TbTmMgS4 in Imma was studied in HSE06 hybrid DFT (remark: 4f levels left out), where its calculated band-gap energy equals 2.8 eV.